r²SCAN+rVV10 predicts that the reaction Hf(NEtMe)4 → Hf(NEtMe)3* + NEtMe* (Hf(NEtMe)4 = tetrakis(ethylmethylamido)hafnium) at a full inhibitor layer of pyridine (bound by pyridine → C5H4N* + ½ H2; 4.7 per nm²) on bare Cu(111) (1.48 nm² cell) (remark: not checked against measurements; a surface atom is drawn up, over an unknown barrier; from a constrained structure, not a true saddle) has an apparent activation energy relative to the separated reactants of 3.04 eV, a barrier height measured from the adsorbed state of 3.78 eV and a change in transition-state energy on inhibition, inhibited minus uninhibited, most favourable site on each surface of 4.56 eV. r²SCAN+rVV10 predicts that the reaction Hf(NMe2)4 → C8H23HfN4* + H* (by C-H scission; Hf(NMe2)4 = tetrakis(dimethylamido)hafnium) at a full inhibitor layer of chlorotrimethylsilane (bound by SiMe3Cl → SiC3H8Cl* + ½ H2; 1.9 per nm²) on clean Ru(0001) (A = 1.57 nm² per cell) (remark: not checked against measurements; an unconfirmed saddle; other bonds change too; the inhibitors move aside, over an unknown barrier) has an apparent activation energy relative to the separated reactants of -1.87 eV and a change in transition-state energy on inhibition, inhibited minus uninhibited, most favourable site on each surface of 1.70 eV. r²SCAN+rVV10 predicts that the reaction O-H* + Hf(OtBu)4 → O-Hf(OtBu)3* + tBuOH (Hf(OtBu)4 = tetrakis(tert-butoxo)hafnium) at a full inhibitor layer of trimethoxy(propyl)silane (bound by Si(nPr)(OMe)3 + H* → SiC5H13O2* + CH4O; 2.8 per nm²), less one molecule per cell, on amorphous SiO₂ film surface with an areal OH density of 4.1/nm² (A = 1.45 nm² per cell) (remark: not checked against measurements; one patch of a glass that a learned potential made; the slab has a lower form) has an apparent activation energy relative to the separated reactants of 0.52 eV, a reaction energy from the separated reactants to the adsorbed products of 0.23 eV and a reaction energy including product desorption, relative to the separated reactants of 0.39 eV. r²SCAN+rVV10 predicts that the reaction O-H* + HfCp(NMe2)3 → O-Hf(C5H5)(NMe2)2* + HNMe2 (HfCp(NMe2)3 = (cyclopentadienyl)tris(dimethylamido)hafnium) at a full inhibitor layer of acetylacetone (enol) (bound by Hacac + OH* → C5H7O2* + H2O; 3.3 per nm²) on amorphous HfO₂ film surface with an areal OH density of 6.7/nm² (A = 1.19 nm² per cell) (remark: not checked against measurements; a higher saddle may lie on the way; a surface atom is drawn up, over an unknown barrier; an unconfirmed saddle; one patch of a glass that a learned potential made) has an apparent activation energy relative to the separated reactants of 1.67 eV, a barrier height measured from the adsorbed state of 2.41 eV and a change in transition-state energy on inhibition, inhibited minus uninhibited, most favourable site on each surface of 3.40 eV.